Computed values

According to HSE, Bi$_2$Sr$_2$O$_2$Se$_3$ (space group C2/m) (biaxially strained by -3% in the (001) plane) has a length of lattice vector a of 13.19 Å, a lattice constant b of 3.971 Å, a c-axis length of 9.634 Å, a density ρ of 6.683 g/cm3, an average distance from each atom to its closest neighbor of 2.422 Å and a minimum first-shell coordination distance d$_{min}$ of Sr of 2.435 Å.

At the GFN1-xTB (tight binding) level, SnPb$_5$Se$_6$ (space group P$\bar{3}$m1) (ε_[0001] = +1%, uniaxial) shows a strain energy per atom of 0.407 meV/atom and a uniaxial stress σ (positive in tension) of 0.515 GPa.

At the r²SCAN level, Al$_2$MgO$_4$ (space group R3m) (ε_[11$\bar{2}$0] = -2.4%, uniaxial) shows a strain energy per atom of 5.170 meV/atom and a uniaxial stress σ (positive in tension) of -7.419 GPa.

According to WC, TaAsS (space group P4/nmm) (remark: doubtful: it includes the strain energy of another functional's geometry) has an E$_{form}$ of -0.32 eV per atom.

According to GGA-PBEsol, Zn$_2$Pt$_3$Mg$_3$ (space group Immm) (biaxially strained by +1.5% in the (001) plane) has a mean density of states in a window of roughly ±0.2 eV centred on E$_F$ of 0.261 states/eV per atom, a strain energy per atom of 2.999 meV/atom and a ⟨σ$_∥$⟩ (tension positive) of 2.178 GPa.

According to GGA-PBEsol, Co$_4$Ru (space group I4/m) has a mean density of states in a window of roughly ±0.2 eV centred on E$_F$ of 1.439 states/eV per atom, a spin polarization near the Fermi level of -13.76 %, a largest on-site spin moment of 0.908 μ_B, a magnetocrystalline anisotropy K per atom (K > 0 for an easy axis) of 0.022 meV/atom, a magnetocrystalline anisotropy energy per unit volume (positive values favor an easy axis) of 0.333 MJ/m³ and an orbital magnetic moment of the most magnetic element of 0.039 μ_B.

According to GLLB-SC, MgBa$_2$Se$_2$F$_2$ (space group P$\bar{4}$m2) has an electron effective mass m* of 0.40 m0.

At the LDA level, SnTi$_3$ (space group Pm$\bar{3}$m) (remark: doubtful) shows a ⟨v$_F$⟩ of 2.004 10⁵ m/s.